crystal & symmetry & system & theory & result \\
\hline
Li2PbSiS4 & I-42m, No. 121 & - & time-dependent r2SCAN & main EELS peak energy (TDDFT) 17.6 eV \\
Zr2SnSb3 & Pmc21 & - & r2SCAN+rVV10 & highest plasma frequency ω_p in any direction 3.47 eV; ratio of the largest to the intermediate principal plasma frequency 1.1 \\
Na6ZnS4 & P63mc, No. 186 & - & r2SCAN+rVV10 & ΔE_f -1.25 eV atom⁻¹ \\
ThTc3C & Pm-3m, No. 221 & wavelength: 633, thickness: 10 & PBEsol & smallest principal plasma frequency ħω_p 5.78 eV; reflectance R at λ = 633 nm 43 %; plasmonic FOM (−Re ε/Im ε) at 633 nm 0.00; lightness L* 73; a* -2; CIELAB b* -2 \\
YRuP & P4/nmm, No. 129 & wavelength: 450, thickness: 10 & PBEsol, from the optical spectrum & conduction-electron plasma energy 3.06 eV \\
BaNbTe3 & P63/mmc & - & vdW-DF3-opt2 & ΔE_f -0.88 eV atom⁻¹ \\
wolframite-type ScTaO4 & - & - & r2SCAN+rVV10 & min. optical phonon freq. 117 cm⁻¹; maximum zone-center phonon frequency with LO-TO splitting 843 cm⁻¹; total bandwidth of hyperbolic dispersion 507 cm⁻¹; frequency of the softest polar mode 173 cm⁻¹ \\
SrTl3 & Pm-3m & compare: mixture & RPBE against the same mixture & RPBE formation energy with respect to the mixture of competing phases 0.0 meV per atom \\